DFT results

r²SCAN+rVV10 run on VSbP (space group P2/m) finished: atomic volume = 19.0 Å^3/atom
HSE06 run on K15Zr8ClO24 (space group P1, #1) finished: magnetic moment per atom = 0.00 μB per atom